1. corundum (aluminum(III) oxide), pair made of a chlorine-for-oxygen substitution and a carbon-for-aluminum substitution, charge +1, spin 1/2, about C1 symmetry, nucleus: O with 1 C at 1.40 Å and 3 Al at 1.95 to 2.18 Å, 1.4 Å from the atom with the most spin: DD-PBE0 on HSE06 geometries ¹⁷O A_iso -24.9 MHz, axial component of the ¹⁷O hyperfine tensor, (A∥ − A_iso)/2 -9.93 MHz, ¹⁷O NQCC -9.29 MHz, atomic spin population (Voronoi partitioning) 0.048 electrons
2. gas-phase proton-transfer reaction WBr5 + N2H4 → W(NH2NH)Br4 + HBr: transition-state theory with Eckart tunneling on PBE0-D3(BJ)//ωB97X-D3(BJ) (remark: the same calculation in ωB97M-V missed its lab check on rates; overstated, as the saddle lies below the reactants; strong spin-orbit coupling is left out) log₁₀ of the second-order rate constant (cm³ molecule⁻¹ s⁻¹) in the infinite-pressure limit at 100 °C -11.9, log₁₀ of the second-order rate constant (cm³ molecule⁻¹ s⁻¹) in the infinite-pressure limit at 200 °C -12.6, log₁₀ of the second-order rate constant (cm³ molecule⁻¹ s⁻¹) in the infinite-pressure limit at 300 °C -13.0, log₁₀ of the second-order rate constant (cm³ molecule⁻¹ s⁻¹) in the infinite-pressure limit at 400 °C -13.2
3. the reaction Mo(CH2CHCHCH2)(CH2CHCCH2)* → Mo(CH2CHCHCH2)* + CH2CHCCH2* on Mo(110): rev-vdW-DF2 (remark: this method missed its lab check) forward activation barrier from the adsorbed reactant 0.72 eV
4. amorphous oxide of Ga and Zn in the atomic ratio 2:1, O atom (neighbours Ga at 1.83 Å (which has 3 O), Ga at 1.98 Å (5 O), Ga at 2.07 Å (5 O); 2.87 Å from the defect) at an O vacancy (charge 0; the missing O was bonded to 2 Ga and 1 Zn; nearest metals Ga at 1.5 Å, Ga at 1.6 Å, Zn at 1.6 Å, Zn at 3.7 Å and Ga at 3.8 Å): HSE06 on r2SCAN geometries (remark: such values missed their lab check; a learned potential made the glass) ¹⁷O quadrupolar coupling constant C_Q 3.71 MHz, asymmetry parameter of the nuclear quadrupole interaction 0.56
5. OH-terminated amorphous InGaZnO4 (6.9 OH nm⁻²), band of the Hf-O stretch of O bonded to Hf and two Zn (mixed with the symmetric Zn-O stretch of O bonded to Hf and two Zn; one mode per cell) at the reacting site before the step O-H* + O-HfCl3* → (O)2HfCl2* + HCl (earlier: HfCl4 binds at O-H and loses Cl as HCl), slab model with a cell area of 1.2 nm²: r2SCAN+rVV10 (remark: one small patch, and a learned potential made the glass) ⟨d⟩ of the stretching bonds 1.924 Å, longitudinal interatomic force constant (Cartesian IFC) of the bond 20.8 eV/Å², weight of the assigned motion in the band 74 %
6. an intermediate of the gas-phase silylation Ir(hfac)(CO)2 + Si2H6 → Ir(SiH3)(CO)2 + SiH3OC(CF3)(CHC(CF3)(O)), singlet, whose only reacting bonds are the old Ir-O and the new Ir-Si; hfac: hexafluoroacetylacetonate: ωB97X-D3(BJ) entropy with respect to the infinitely separated reactants (298 K, 1 bar) -158.0 J/(mol K), Ir–Si bond length (additional bond between the reactants) 2.40 Å, Mayer bond order (MBO) of the additional Ir–Si bond linking the reactants 0.79, overall charge on the first reactant's atoms by Hirshfeld (stockholder) partitioning 0.10 e
7. Si-H bond cleavage in SiH(GeH3)(OH)-H (SiGe cluster model) by aqueous OH⁻, explicit solvation by 3 further H2O, 1 mol dm⁻³ etchant, by an associative mechanism: PBE0-D3(BJ)/SMD//B3LYP-D4 (remark: this method missed its lab check) relative Gibbs energy of the pre-reactive complex (25 °C, separated reactants as zero) -15.6 kJ mol⁻¹, Gibbs free energy of the first transition state (Si-O bond formation) relative to the separated reactants at 25 °C 44.2 kJ mol⁻¹, G(first intermediate, adduct) − G(separated reactants) at 25 °C 7.4 kJ mol⁻¹, ΔG of TS2 vs. separated reactants (Si–H cleavage, 25 °C) 38.1 kJ mol⁻¹, Gibbs free energy of the second intermediate (bond cleaved, new group on the central atom) relative to the separated reactants at 25 °C 10.7 kJ mol⁻¹, Gibbs free energy change at 25 °C from the isolated reactants to the third transition state (transfer of hydrogen) 14.8 kJ mol⁻¹
8. (110) surface of MgF2, reaction Mg* + 2 F* + 2 CF3COOH(g) → Mg vacancy + Mg(CF3COO)2(g) + 2 HF(g) at a top Mg atom (originally bonded to 5 F), in-plane supercell area: 1.58 nm2: r2SCAN+rVV10 (remark: this method missed its lab check on which materials etch) overall reaction energy per atom removed 5.26 eV
9. AlN(0001) with NH3 adsorbed on a quarter of the first-layer Al atoms and NH2 on all the others, Al atom (bonded to 3 C, and to N of the surface) of intact adsorbed AlEt3, coverage = 1.00/nm2: PBEsol ΔSCF on r2SCAN+rVV10 geometries (remark: not checked against measurements; the slab has an unscreened polarization field) ΔEB(Al 2p3/2) vs. gas-phase Al(C2H5)3 (Al bonded to 3 C) -2.81 eV
10. amorphous oxide with a metal composition of In:Ga:Zn = 4:1:1, O atom (bonded to 2 In and 1 Ga; 3.93 Å from the defect) at interstitial H (charge -1; as a hydroxyl; nearest metals Ga at 2.5 Å, Ga at 2.5 Å, In at 2.6 Å, In at 2.7 Å and In at 2.8 Å): r²SCAN (remark: such values missed their lab check; a learned potential made the glass; the structure isn't a minimum in HSE06; metals trap two of the electrons, and in HSE06 such forms are almost never as stable as charge +1) ¹⁷O quadrupolar coupling constant C_Q 4.30 MHz, asymmetry parameter of the nuclear quadrupole interaction 0.23
11. low-cristobalite SiO2(101) (single-silanol coverage: 4.9 nm⁻²), band of the bend of CH bonded to two C and Ru (mixed with the skeletal bend at CH bonded to two C and Ru; the 6th highest in wavenumber of 6 such; 5 modes per cell) at the reacting site after the step O-H* + RuCpEt(CO)2 → O-Ru(C5H5)(CO)2* + C2H6, slab model with a cell area of 1.6 nm²: GGA-PBEsol (remark: such values missed their lab check in r2SCAN+rVV10; the product may have lower forms) harmonic band position averaged over modes with intensities as weights 817 1/cm
12. the reaction Ru(CH2CHCH2)2(cod)* → Ru(CH2CHCH2)(CH2CCH2)(cod)* + H* on Ru(0001) precovered with 10.1 H per nm², 1.59 nm² cell, cod: 1,5-cyclooctadiene: harmonic transition-state theory on RPBE//rev-vdW-DF2 (remark: the search may have missed a lower arrangement of the layer; any barrier to entering the layer is left out; may be too fast, as any rise to the separated fragments isn't counted) log10 of the reactive uptake coefficient at 300 °C, excluding site blocking by the layer -15.7